Within DFT-PBEsol, SnCSi2O8 (Immm, no. 71) is found to have a calculated density of 4.913 g/cc, a mean NN distance of 1.691 Å, a unit cell dimension a of 5.412 Å, a lattice constant b of 5.987 Å, a unit-cell edge length c of 6.570 Å and a ⟨dNN⟩ (C site, 6-fold coordination) of 1.755 Å.

Within DFT-PBE, In2Cu (I4/mmm, no. 139) is found to have a calculated density of 7.701 g/cc, a mean NN distance of 2.873 Å, a unit cell dimension a of 3.165 Å, a unit-cell edge length c of 12.63 Å and a ⟨dNN⟩ (In site, 12-fold coordination) of 3.184 Å.

Within DFT-PBEsol, LiNbF3 (P6_3/mmc, no. 194) is found to have a calculated density of 2.998 g/cc, a mean NN distance of 1.871 Å, a unit cell dimension a of 5.634 Å, a unit-cell edge length c of 6.322 Å and a ⟨dNN⟩ (Nb site, 6-fold coordination) of 2.145 Å.

Ga2PN (P-4m2, no. 115) was studied in DFT-PBE, where its calculated density equals 4.797 g/cc, its mean NN distance equals 2.127 Å, its unit cell dimension a equals 3.566 Å, its unit-cell edge length c equals 5.019 Å and its ⟨dNN⟩ (Ga site, 4-fold coordination) equals 2.187 Å.

In6P5As (R3, no. 146) was studied in DFT-PBE, where its calculated density equals 4.719 g/cc, its mean NN distance equals 2.586 Å, its unit cell dimension a equals 7.330 Å, its unit-cell edge length c equals 20.84 Å and its ⟨dNN⟩ (In site, 4-fold coordination) equals 2.596 Å.

linnaeite (Co3S4) (+1% biaxial strain parallel to (001)) was studied in DFT-PBE, where its calculated density equals 4.978 g/cc, its mean NN distance equals 2.176 Å, its min. S–1NN distance equals 2.142 Å, its maximum first-shell bond length around sulfur equals 2.271 Å and its perpendicular strain ε⊥ along the (001) normal equals -1.045 %. Experiment gives unstrained Co3S4 (linnaeite, Fd-3m) a density of 4.8 g/cm³.

Within PBE+D3(BJ), Mo3NbS8 (P-6m2) is found to have a calculated density of 5.022 g/cc, a mean NN distance of 2.415 Å, a unit cell dimension a of 3.186 Å, a unit-cell edge length c of 23.98 Å and a ⟨dNN⟩ (Nb site, 6-fold coordination) of 2.441 Å.

LaLuAl2O6 (P4/mmm, no. 123) was studied in DFT (r2SCAN), where its calculated density equals 7.470 g/cc, its mean NN distance equals 2.001 Å, its unit cell dimension a equals 3.722 Å, its unit-cell edge length c equals 7.441 Å and its ⟨dNN⟩ (Lu site, 12-fold coordination) equals 2.600 Å.